clean Ru(0001), C atom (in CH3Al; bonded to 3 H and Al) of reacted AlHMe2 (split into CH4Al (on Ru) and CH3 (on Ru)), surface coverage 0.99 nm⁻² by r2SCAN ΔSCF on r2SCAN+rVV10 geometries (remark: its lab check passed, but had no case like this; other products may be lower) => C 1s binding energy (referenced to the Fermi level, calibrated to one measured line) 283.33 eV
(101) face of alpha-cristobalite SiO₂ carrying 4.9 hydroxyls per square nanometre as single silanols, C atom (in C7H9Ru; bonded to 2 H and 2 C) of the adsorbed product of the step O-H* + Ru(EtCp)(dmpd) → O-Ru(EtCp)* + Hdmpd (dmpd = 2,4-dimethylpentadienyl), surface coverage 0.61 nm⁻² by HSE06 ΔSCF on r2SCAN+rVV10 geometries (remark: its lab check passed, but had no case like this; the product may have lower forms) => BE(C 1s) relative to E_vac of the surface prior to adsorption (single-line experimental calibration) 290.70 eV
clean Mo(110), C atom (in C11H13Hf; bonded to 2 C and Hf, and to 2 Mo of the surface) of reacted HfCp2Me2 (split into C11H13Hf (on Mo) and CH3 (on Mo)), surface coverage 0.89 nm⁻² by PBEsol ΔSCF on r2SCAN+rVV10 geometries (remark: its lab check passed, but had no case like this; other products may be lower) => C 1s binding energy (referenced to the Fermi level, calibrated to one measured line) 284.32 eV
(0001)-oriented α-Al₂O₃ with its surface hydroxylated to 15.3 bridging OH per nm², C atom (in C4H10AlO; bonded to 3 H and Al) of the adsorbed product of the step O-H* + AlMe2(OiPr) → O-AlMe(OiPr)* + CH4, surface coverage 0.73 nm⁻² by HSE06 ΔSCF on r2SCAN+rVV10 geometries (remark: its lab check passed, but had no case like this; the product may have lower forms) => BE(C 1s) relative to E_vac of the surface prior to adsorption (single-line experimental calibration) 287.47 eV
Si(100)-(2×1), with one OH and one H on each dimer, and every OH on the same side of the row, C atom (in a molecule with no bond to the surface; bonded to 2 H, O and C) of intact adsorbed EtOH, coverage 0.85 per nm² by PBEsol ΔSCF on r2SCAN+rVV10 geometries => BE(C 1s) relative to E_vac of the surface prior to adsorption (single-line experimental calibration) 290.82 eV
bare monoclinic HfO2(001), C atom (in C5H7O2; bonded to H and 2 C) of reacted acetylacetone (enol) (split into C5H7O2 (on Hf) and H (on O)), coverage 0.95 per nm² by PBEsol ΔSCF on r2SCAN+rVV10 geometries (remark: its lab check passed, but had no case like this; the surface is metastable, as it has a lower form; other products may be lower) => BE(C 1s) relative to E_vac of the surface prior to adsorption (single-line experimental calibration) 290.57 eV
clean Ir(111), C atom (in C6H5CoO; bonded to H, 2 C and Co; one of 5 alike) of the adsorbed product of the step CoCp(CO)2 → Co(C5H5)(CO)* + CO*, surface coverage 0.98 nm⁻² by PBEsol ΔSCF on r2SCAN+rVV10 geometries (remark: its lab check passed, but had no case like this; the product may have lower forms) => C 1s binding energy (referenced to the Fermi level, calibrated to one measured line) 284.13 eV
bare non-crystalline InGaZnO₄, C atom (in C6H18N3Si; bonded to 3 H and N; C-N 1.45 Å; one of 5 alike) of reacted SiH(NMe2)3 (split into C6H18N3Si (on O and Zn) and H (on Ga)), surface coverage 0.86 nm⁻² by r2SCAN ΔSCF on r2SCAN+rVV10 geometries (remark: its lab check passed, but had no case like this; one small patch, and a learned potential made the glass; other products may be lower) => BE(C 1s) relative to E_vac of the surface prior to adsorption (single-line experimental calibration) 291.79 eV
hydroxylated (-111) face of monoclinic-phase ZrO₂ bearing 4.5 bridging OH groups per square nanometer, C atom (bonded to 2 H, O and C) of intact adsorbed EtOH, surface coverage 0.75 nm⁻² by PBEsol ΔSCF on r2SCAN+rVV10 geometries (remark: its lab check passed, but had no case like this; a bond of the surface opens) => BE(C 1s) relative to E_vac of the surface prior to adsorption (single-line experimental calibration) 291.19 eV
clean Al(111), C atom (bonded to O, and to Al of the surface) of intact adsorbed CO, surface coverage 0.91 nm⁻² by PBEsol ΔSCF on r2SCAN+rVV10 geometries (remark: its lab check passed, but had no case like this) => C 1s binding energy (referenced to the Fermi level, calibrated to one measured line) 285.84 eV
clean Cu(111), C atom (bonded to 3 H and N; one of 3 alike) of intact adsorbed NMe3, surface coverage 1.14 nm⁻² by PBEsol ΔSCF on r2SCAN+rVV10 geometries (remark: its lab check passed, but had no case like this) => C 1s binding energy (referenced to the Fermi level, calibrated to one measured line) 285.58 eV